DFT results

CsZnAgSe2 (cesium zinc silver selenide) (Cmme); PBEsol; mean electron effective mass 0.25 electron masses
KRhF6 (potassium rhodium fluoride) (R-3); MS0; largest spin moment on one atom 1.239 μB
Pb3Si2Ge (Cm); vdW-DF2; density of states within about 0.4 eV of the Fermi level 0.146 states/eV per atom
CaGeO3 (calcium metagermanate) (R-3); PBE0; calculated smallest direct gap 6.958 eV